Q: What does DFT-LDA give for Pb3ZrSn2O9 in P4/mmm?
A: The formation energy is -2.07 eV per atom.

Q: What does r2SCAN meta-GGA give for Co2NiSi6 in Immm?
A: The density of states within about 0.2 eV of the Fermi level is 0.207 states/eV per atom.

Q: What does rev-vdW-DF2 give for SnReSe4 in P-6m2?
A: The volume is 22.9 Å³ per atom.

Q: What does SCAN give for CoAlCu2 in P4mm (on the lattice of CoNiCu2)?
A: The magnetic moment is 0.28 μB per atom.